Compound	Case	Method	Remark	Initial-state O 1s binding-energy shift (relative to its element's mean in the defect-free film) [eV]	Initial-state O 1s binding-energy shift (relative to the same atom without the defect) [eV]
amorphous In-Ga-Zn oxide (In:Ga:Zn = 5:1:6)	O atom (neighbours Zn at 1.93 Å (which has 4 O), Zn at 2.10 Å (4 O), In at 2.13 Å (5 O), In at 2.42 Å (4 O); 3.05 Å from the defect) at an O vacancy holding one H (charge -1; as H on metal; the missing O was bonded to 2 In and 2 Zn; nearest metals In at 1.6 Å, In at 1.9 Å, In at 2.5 Å, Zn at 2.5 Å and Zn at 2.8 Å)	DFT (r2SCAN)	not checked against measurements; a learned potential made the glass; it may ionize in a larger cell; metals trap two of the electrons, and in HSE06 such forms are almost never as stable as charge +1; includes a lasting rearrangement of the glass; without the cell's charged background, about 0.2 eV higher per unit of positive charge; with the core hole its sign may differ	-0.22	-0.64
amorphous ternary oxide containing indium and gallium in a mole ratio of 1 to 1	O atom (bonded to 1 In and 2 Ga; to 1 In and 3 Ga without the defect; 2.71 Å from the defect) at an O vacancy holding one H (charge +1; as H on metal; the missing O was bonded to 1 In and 2 Ga; nearest metals Ga at 1.7 Å, In at 2.2 Å, Ga at 2.8 Å, In at 3.4 Å and Ga at 3.6 Å)	DFT (r2SCAN)	not checked against measurements; a learned potential made the glass; includes a lasting rearrangement of the glass; without the cell's charged background, about 0.2 eV higher per unit of positive charge; with the core hole its sign may differ	0.44	0.16
amorphous In-Ga-Zn oxide (In:Ga:Zn = 1:1:4)	O atom (bonded to 1 In and 2 Zn; 2.98 Å from the defect) at interstitial H (charge -1; as a hydroxyl; nearest metals Zn at 2.5 Å, Zn at 2.5 Å, Zn at 2.5 Å, Zn at 2.6 Å and Zn at 3.1 Å)	DFT (r2SCAN)	not checked against measurements; a learned potential made the glass; metals trap two of the electrons, and in HSE06 such forms are almost never as stable as charge +1; without the cell's charged background, about 0.2 eV higher per unit of positive charge; with the core hole its sign may differ	-0.66	-0.04
low-density non-crystalline InGaZnO₄ (mass density 4.75 g/cm³)	O atom (bonded to 1 In and 2 Ga; 2.59 Å from the defect) at interstitial H (charge -1; as H on metal; nearest metals Ga at 1.7 Å, Zn at 1.8 Å, Ga at 3.1 Å, In at 3.4 Å and In at 3.5 Å)	DFT (r2SCAN)	not checked against measurements; a learned potential made the glass; usually not the lowest form at this charge; without the cell's charged background, about 0.2 eV higher per unit of positive charge; with the core hole its sign may differ	-0.12	-0.68
amorphous multicomponent oxide with In, Ga and Zn cations in a mole ratio of 4:1:1	O atom (bonded to 3 In and 1 Zn; 3.70 Å from the defect) at an O vacancy holding one H (charge -1; as H on metal; the missing O was bonded to 3 In and 1 Zn; nearest metals Zn at 1.6 Å, In at 2.1 Å, In at 2.2 Å, In at 3.6 Å and In at 3.7 Å)	DFT (r2SCAN)	not checked against measurements; a learned potential made the glass; it may ionize in a larger cell; metals trap two of the electrons, and in HSE06 such forms are almost never as stable as charge +1; includes a lasting rearrangement of the glass; without the cell's charged background, about 0.2 eV higher per unit of positive charge; with the core hole its sign may differ	0.02	-0.41
amorphous multicomponent oxide with In, Ga and Zn cations in a mole ratio of 3:2:1	O atom (bonded to 2 In and 2 Ga; 3.37 Å from the defect) at an O vacancy holding one H (charge -1; as H on metal; the missing O was bonded to 2 In and 1 Zn; nearest metals In at 2.0 Å, Zn at 2.3 Å, In at 2.5 Å, Ga at 2.8 Å and Ga at 3.4 Å)	DFT (r2SCAN)	not checked against measurements; a learned potential made the glass; it may ionize in a larger cell; metals trap two of the electrons, and in HSE06 such forms are almost never as stable as charge +1; without the cell's charged background, about 0.2 eV higher per unit of positive charge; with the core hole its sign may differ	0.30	-0.04
amorphous multicomponent oxide with In, Ga and Zn cations in a mole ratio of 2:1:2	O atom (bonded to 2 In and 1 Ga; 3.91 Å from the defect) at interstitial H (charge +1; as a hydroxyl; nearest metals Ga at 2.3 Å, Ga at 2.5 Å, Zn at 2.7 Å, Ga at 3.3 Å and In at 3.3 Å)	DFT (r2SCAN)	not checked against measurements; a learned potential made the glass; includes a lasting rearrangement of the glass; without the cell's charged background, about 0.2 eV higher per unit of positive charge; with the core hole its sign may differ	-0.07	0.04
amorphous In₂O₃	O atom (bonded to 3 In; 3.04 Å from the defect) at interstitial H (charge -1; as a hydroxyl; nearest metals In at 2.6 Å, In at 2.7 Å, In at 3.0 Å, In at 3.2 Å and In at 3.2 Å)	DFT (r2SCAN)	not checked against measurements; a learned potential made the glass; it may ionize in a larger cell; metals trap two of the electrons, and in HSE06 such forms are almost never as stable as charge +1; includes a lasting rearrangement of the glass; without the cell's charged background, about 0.2 eV higher per unit of positive charge; with the core hole its sign may differ	0.20	0.29
amorphous In-Ga-Zn oxide (In:Ga:Zn = 2:2:1)	O atom (bonded to 2 In and 1 Ga; 3.35 Å from the defect) at interstitial H (charge +1; as a hydroxyl; nearest metals Ga at 2.3 Å, Ga at 2.4 Å, Ga at 2.6 Å, Zn at 2.7 Å and In at 2.7 Å)	DFT (r2SCAN)	not checked against measurements; a learned potential made the glass; without the cell's charged background, about 0.2 eV higher per unit of positive charge; with the core hole its sign may differ	-0.28	0.06
amorphous In-Ga-Zn oxide (In:Ga:Zn = 4:2:3)	O atom (bonded to 2 In and 1 Ga; 3.95 Å from the defect) at interstitial H (charge -1; as a hydroxyl; nearest metals Zn at 2.3 Å, Ga at 2.5 Å, Zn at 2.6 Å, In at 2.8 Å and Zn at 2.9 Å)	DFT (r2SCAN)	not checked against measurements; a learned potential made the glass; it may ionize in a larger cell; metals trap two of the electrons, and in HSE06 such forms are almost never as stable as charge +1; includes a lasting rearrangement of the glass; without the cell's charged background, about 0.2 eV higher per unit of positive charge; with the core hole its sign may differ	-0.55	-0.28
amorphous multicomponent oxide with In, Ga and Zn cations in a mole ratio of 1:3:2	O atom (bonded to 2 Ga and 1 Zn; 2.59 Å from the defect) at an O vacancy holding one H (charge +1; as H on metal; the missing O was bonded to 1 In and 3 Ga; nearest metals Ga at 1.6 Å, Ga at 2.3 Å, In at 2.4 Å, Ga at 2.5 Å and Ga at 3.1 Å)	DFT (r2SCAN)	not checked against measurements; a learned potential made the glass; without the cell's charged background, about 0.2 eV higher per unit of positive charge; with the core hole its sign may differ	0.09	0.20
amorphous ternary oxide containing indium and gallium in a mole ratio of 1 to 5	O atom (bonded to 1 In and 2 Ga; 2.70 Å from the defect) at interstitial H (charge -1; as a hydroxyl; nearest metals Ga at 2.6 Å, Ga at 2.6 Å, Ga at 2.7 Å, Ga at 2.8 Å and Ga at 2.8 Å)	DFT (r2SCAN)	not checked against measurements; a learned potential made the glass; metals trap two of the electrons, and in HSE06 such forms are almost never as stable as charge +1; includes a lasting rearrangement of the glass; without the cell's charged background, about 0.2 eV higher per unit of positive charge; with the core hole its sign may differ	0.00	-0.32
amorphous ternary oxide containing gallium and zinc in a mole ratio of 5 to 1	O atom (bonded to 3 Ga; 2.78 Å from the defect) at interstitial H (charge -1; as H on metal; nearest metals Ga at 1.7 Å, Ga at 2.0 Å, Ga at 2.5 Å, Zn at 2.9 Å and Ga at 3.1 Å)	DFT (r2SCAN)	not checked against measurements; a learned potential made the glass; usually not the lowest form at this charge; without the cell's charged background, about 0.2 eV higher per unit of positive charge; with the core hole its sign may differ	0.27	-0.39
amorphous multicomponent oxide with In, Ga and Zn cations in a mole ratio of 2:1:3	O atom (bonded to 2 In and 1 Zn; to 3 In and 1 Zn without the defect; 2.79 Å from the defect) at an O vacancy (charge 0; the missing O was bonded to 1 In, 2 Ga and 1 Zn; nearest metals Ga at 1.5 Å, In at 1.9 Å, Zn at 2.0 Å, Ga at 2.4 Å and In at 3.2 Å)	DFT (r2SCAN)	not checked against measurements; a learned potential made the glass; with the core hole its sign may differ	0.18	-0.01
amorphous multicomponent oxide with In, Ga and Zn cations in a mole ratio of 10:1:1	O atom (bonded to 3 In and 1 Ga; 3.51 Å from the defect) at an O vacancy holding two H (charge 0; as two H on metals; the missing O was bonded to 3 In and 1 Zn; nearest metals In at 2.1 Å, In at 2.2 Å, Zn at 2.3 Å, In at 3.1 Å and In at 3.2 Å)	DFT (r2SCAN)	not checked against measurements; a learned potential made the glass; with the core hole its sign may differ	0.00	-0.68
amorphous Ga₂O₃	O atom (bonded to 3 Ga; to 4 Ga without the defect; 2.79 Å from the defect) at interstitial H (charge +1; as a hydroxyl; nearest metals Ga at 2.5 Å, Ga at 2.7 Å, Ga at 2.8 Å, Ga at 2.8 Å and Ga at 2.8 Å)	DFT (r2SCAN)	not checked against measurements; a learned potential made the glass; without the cell's charged background, about 0.2 eV higher per unit of positive charge; with the core hole its sign may differ	0.22	0.18